r²SCAN run on Sc₃Cu₄Ge₂Si₂ (Immm, No. 71) finished: elastic constant (C11) = 242 GPa, elastic constant (C12) = 78.6 GPa, elastic constant (C13) = 57.6 GPa, elastic constant (C22) = 221 GPa, elastic constant (C23) = 69.5 GPa, elastic constant (C33) = 242 GPa
r2SCAN+rVV10 run on C₁₂H₂₄CaCl₂N₆O₇ (C2, No. 5) finished: elastic constant (C46) = -2.6 GPa
r²SCAN run on Mg₄Ag₂Ga₅ (P2/m, No. 10) finished: elastic constant (C44) = 26.4 GPa, elastic constant (C55) = 21.7 GPa, elastic constant (C66) = 25.4 GPa, elastic constant (C15) = -10.6 GPa, elastic constant (C25) = 1.3 GPa, elastic constant (C35) = 4.1 GPa
r²SCAN run on TaIrAu (Imm2, No. 44) finished: elastic constant (C44) = 160 GPa, elastic constant (C55) = 77.7 GPa, elastic constant (C66) = 155 GPa
r2SCAN+U+rVV10 run on Co₂(TeO₃)Cl₂ (P2₁/m, No. 11) finished: elastic constant (C11) = 119 GPa, elastic constant (C12) = 38.9 GPa, elastic constant (C13) = 45.8 GPa, elastic constant (C22) = 135 GPa, elastic constant (C23) = 26.9 GPa, elastic constant (C33) = 56.9 GPa
r2SCAN+rVV10 run on SrLaAuTe₂Se (Cmcm, No. 63) finished: elastic constant (C44) = 20.0 GPa, elastic constant (C55) = 22.6 GPa, elastic constant (C66) = 29.2 GPa
r²SCAN run on LiAgF5 (I-4) finished: elastic constant (C16) = 2.3 GPa
r²SCAN run on SrLa2Co (R3m) finished: elastic constant (C11) = 42.0 GPa, elastic constant (C12) = 27.8 GPa, elastic constant (C13) = 10.7 GPa, elastic constant (C33) = 28.6 GPa, elastic constant (C44) = 6.9 GPa, elastic constant (C14) = 0.7 GPa